Task: estimate the r²SCAN+rVV10 result for Cs3HF2 (space group P-3m1).
Answer: volume 27.6 Å³/atom